[r²SCAN] Zr₅Ge₄ [#193], Nb on the Zr site (8-fold site), 1 out of 20: DOS within ~0.4 eV of E_F = 0.434 states/eV per atom
[HSE06] CdHg₄Se₂Te₃ [#119], (100) facet, slab thickness = 4.5 Å: calculated direct gap E_g,dir = 1.807 eV
[PET-OMat-S (machine-learned potential)] MnCo₂Al₃ [#123], neutral Al vacancy defect (14-fold site), 24-atom supercell, referenced to the pure elements: formation enthalpy = 2.94 eV
[r2SCAN+rVV10] Be₂Ge₂P₃Sb [#5]: enthalpy of formation = -0.20 eV per atom
[PET-OMAD-S (machine-learned potential)] SrSiO₃ [#221], Na on the Sr site, 1 out of 8: substitution energy = 3.55 eV
[r²SCAN] Ca₂Pt₃InGa₄ [#115]: DOS within ~0.4 eV of E_F = 0.426 states/eV per atom
[rev-vdW-DF2] Nb₃Si₂ [#127]: DOS within ~0.4 eV of E_F = 0.601 states/eV per atom
[PBEsol] TiGeO4 [I-4m2], (100) surface, 5.6 Å film: EA = 4.46 eV